Tc4FeAl5 (Pmmm), temperature: 600 by PET-OMat, anharmonic (SCPH), on a structure that the potential relaxed and DFT didn't -> static frequency of the softest supercell mode at 600 K from SCPH with an MLIP -36 cm⁻¹, static frequency of the softest cell-doubling mode at 600 K (SCPH, machine-learned potential) -36 cm⁻¹, lowest static optical phonon frequency at Γ (SCPH, ML potential, 600 K) 77 cm⁻¹, anharmonicity measure σ including zero-point motion at 600 K from SCPH with a machine-learned potential 0.62, V(600 K) from SCPH with an ML potential 14.18 Å³/atom, lowest temperature of dynamical stability from SCPH with an MLIP 2440 K
orthorhombic Mn₃As (Cmcm), temperature: 600 by PET-OMat, anharmonic (SCPH), on a structure that the potential relaxed and DFT didn't -> static frequency of the softest supercell mode at 600 K from SCPH with an MLIP 17 cm⁻¹, static frequency of the softest cell-doubling mode at 600 K (SCPH, machine-learned potential) 25 cm⁻¹, lowest static optical phonon frequency at Γ (SCPH, ML potential, 600 K) 86 cm⁻¹, anharmonicity measure σ including zero-point motion at 600 K from SCPH with a machine-learned potential 0.34, V(600 K) from SCPH with an ML potential 13.38 Å³/atom, vibrational contribution to the free energy at 600 K by SCPH with a machine-learned force field (MLFF) -126.5 meV per atom